a regular Al-O bond near the interface of Al2O3 on Ge(001) (0.9 Å into the amorphous Al2O3 from interface 1, the upper (001) face of Ge against Al2O3, total charge 0, reaction: Al-O + H2 → Al-H + H-O) was studied in r2SCAN+rVV10 (remark: one path at one site in one model; not checked against measurements), where its forward barrier equals 2.30 eV.

A Si dangling bond (backed by three Si, a centre of the Pb family) near the interface of SiO2 on Si0.75Ge0.25(110) coherently strained to Si (0.7 Å into the Si0.75Ge0.25 from interface 2, total charge 0, reaction: Si-H → bare Si + H in a nearby bond) was studied in hybrid DFT (HSE06) (remark: one path at one site in one model; this method missed its lab check), where its forward barrier equals 2.75 eV, its reverse barrier equals 0.71 eV and its reaction energy (final less initial state) equals 2.04 eV.